greenockite (CdS) was studied in PBE, where its hole effective mass mh* harmonically averaged over directions equals 0.327 mₑ. When it is measured, the hole mass is 0.8 m_e (density-of-states).
Within PBEsol, SiO2 [Cc] ([010] axis strained by -3.6%, remaining dimensions unchanged) (remark: doubtful) is found to have a hole effective mass mh* harmonically averaged over directions of 2.478 mₑ.
Within PBE, TiSi2C3 [P3m1] (biaxially strained by -4.5% in the (0001) plane) is found to have a hole effective mass mh* harmonically averaged over directions of 0.826 mₑ.
Within PBE, ScInGa2O6 [R3] (uniaxial strain ∥ [1-100]: -2.4%) (remark: doubtful) is found to have a hole effective mass mh* harmonically averaged over directions of 1.843 mₑ.
Within GLLB-SC, ZrGeSiO6 [P2] (at 5 GPa) (remark: doubtful) is found to have a hole effective mass mh* harmonically averaged over directions of 3.260 mₑ.
Within PBE, Sc3InAl2N6 [P4mm] (remark: doubtful) is found to have a hole effective mass mh* harmonically averaged over directions of 0.572 mₑ.
Within r2SCAN, Ag2MgHgAs2S6 [P1] (remark: doubtful) is found to have a hole effective mass mh* harmonically averaged over directions of 1.140 mₑ.
TiSiC2 [P3m1] (+2% biaxial (0001) strain at constant perpendicular cell length) was studied in r2SCAN, where its hole effective mass mh* harmonically averaged over directions equals 0.646 mₑ, its strain energy per atom equals 11.92 meV atom⁻¹ and its average in-plane normal stress (+ tensile, − compressive) equals 8.540 GPa.
WMoSe2Te2 [Imm2] (+3% uniaxial strain along [001]) was studied in rSCAN, where its hole effective mass mh* harmonically averaged over directions equals 1.043 mₑ.
Within LDA, Au4NBr [P-43m] is found to have a hole effective mass mh* harmonically averaged over directions of 0.328 mₑ, a shear modulus (VRH average) of 0.95 GPa, an E_Hill of 2.84 GPa, a C11 of 88.60 GPa and a C12 of 86.66 GPa.
LiLa4AuO8 [Cmmm] was studied in LDA, where its hole effective mass mh* harmonically averaged over directions equals 1.075 mₑ.
CsCuO2 [Cmcm] (biaxially strained by +0.75% in the (001) plane) was studied in PBE (remark: doubtful), where its hole effective mass mh* harmonically averaged over directions equals 3.675 mₑ.
Within vdW-DF-cx, α-PbO (biaxially strained by +2.25% in the (001) plane) (remark: doubtful) is found to have a hole effective mass mh* harmonically averaged over directions of 2.670 mₑ.
Within PBE+D3(BJ), SnSSe [P3m1] (+1.6% biaxial (0001) strain at constant perpendicular cell length) is found to have a hole effective mass mh* harmonically averaged over directions of 0.715 mₑ, a strain energy per atom of 4.918 meV atom⁻¹ and an average in-plane normal stress (+ tensile, − compressive) of 2.151 GPa.
NaLiCr2F8 [Immm] (+2.4% biaxial strain in the (100) plane, other dimensions held) was studied in PBEsol (remark: doubtful), where its hole effective mass mh* harmonically averaged over directions equals 6.234 mₑ.
Within PBEsol, olivine LiCdPO4 ([100] axis strained by -2.25%, remaining dimensions unchanged) (remark: doubtful) is found to have a hole effective mass mh* harmonically averaged over directions of 2.551 mₑ.